Calculated properties

Compound, Symmetry, System, Theory, Result
strontium copper tin antimonide (SrCu₂SnSb₂), "P-3m1, no. 164", "neutral point defect Vac_Sb, 24 atoms/cell", r²SCAN, mean density of states in a window of roughly ±0.4 eV centred on E_F 0.370 states/eV per atom
In₃Se₂S₂, "R3m, no. 160", -, LDA, mean density of states in a window of roughly ±0.4 eV centred on E_F 0.312 states/eV per atom
MoPd₄ intermetallic, "I4/m, no. 87", -, BEEF-vdW, mean density of states in a window of roughly ±0.4 eV centred on E_F 0.806 states/eV per atom
tin platinum selenide (SnPt₄Se₁₀), "P-3m1, no. 164", -, rVV10, mean density of states in a window of roughly ±0.4 eV centred on E_F 0.267 states/eV per atom
scandium copper silicide (Sc₂CuSi₃), "Fmmm, no. 69", "point defect Y_Sc (next to 2 Cu and 10 Si), 1/12 substitution", PBEsol, mean density of states in a window of roughly ±0.4 eV centred on E_F 0.348 states/eV per atom
cadmium tin sulfide (CdSn₂S₃), "Imm2, no. 44", "neutral point defect Vac_S (4-fold site), 30 atoms/cell", rVV10, mean density of states in a window of roughly ±0.4 eV centred on E_F 0.045 states/eV per atom
Y3PtPd2Sn3, P31m, "neutral Pt-on-Pd antisite, 27-atom cell", HSE06, mean density of states in a window of roughly ±0.4 eV centred on E_F 0.290 states/eV per atom
vanadium carbide (V₃C₂), "Cmcm, no. 63", "point defect Fe_V (4-fold site), 1/18 substitution", vdW-DF-cx, mean density of states in a window of roughly ±0.4 eV centred on E_F 0.599 states/eV per atom
Mn₂Ga₃ intermetallic, "P4/m, no. 83", -, HSE06, mean density of states in a window of roughly ±0.4 eV centred on E_F 0.375 states/eV per atom; spin polarization around the Fermi energy -24.45 %; largest local magnetic moment (spin contribution) 3.875 μB
zirconium titanium chromium nitride (Zr₂Ti₂Cr₃N₇), "R3m, no. 160", -, PBEsol, mean density of states in a window of roughly ±0.4 eV centred on E_F 0.428 states/eV per atom; spin polarization around the Fermi energy 11.77 %; largest local magnetic moment (spin contribution) 2.149 μB
chromium iron aluminum boride (CrFe₂AlB₄), "Pmmm, no. 47", -, HSE12s, mean density of states in a window of roughly ±0.4 eV centred on E_F 0.277 states/eV per atom; spin polarization around the Fermi energy -32.02 %; largest local magnetic moment (spin contribution) 2.565 μB
CaLa₂Zn₃ intermetallic, "P4/mmm, no. 123", -, LDA, mean density of states in a window of roughly ±0.4 eV centred on E_F 0.798 states/eV per atom
W2TiMoS8, P3m1, "neutral W-on-Ti antisite, 48-atom cell", HSE06+D3(BJ), mean density of states in a window of roughly ±0.4 eV centred on E_F 0.118 states/eV per atom
Al₂AuPdCa₂Ge₂, "Pm, no. 6", -, r²SCAN-L, mean density of states in a window of roughly ±0.4 eV centred on E_F 0.316 states/eV per atom
Mg₂Sc₃Hf intermetallic, "P4/mmm, no. 123", "neutral point defect Vac_Hf, 24 atoms/cell", PBEsol, mean density of states in a window of roughly ±0.4 eV centred on E_F 1.156 states/eV per atom
φ-In₂Ag, -, "point defect Cd_Ag, with 25% cadmium", vdW-DF2, mean density of states in a window of roughly ±0.4 eV centred on E_F 0.501 states/eV per atom